When Al3Te2Se (C2/m, #12) is calculated with DFT (LDA) (remark: doubtful: the cell and its end members may not have kept one structure), the energy of mixing from AlTe and AlSe in the Fm-3m structure is 15.74 meV/atom.